Calculated properties

When a gain peak (mostly the rock of CH3 bonded to N) in the infrared difference spectrum (after less before, reacting groups only, field normal to the surface, 20 cm-1 line width) of the step O-H* + SiMe2(NMe2)2 → O-SiMe(NMe2)2* + CH4 on a-SiO2 with 4.1 surface OH sites per nm² (cell area 1.5 nm²) is calculated with r2SCAN+rVV10 (remark: such values missed their lab check in r2SCAN+rVV10; one small patch, and a learned potential made the glass; the product may have lower forms), the band position (harmonic approximation) is 1271 cm^-1.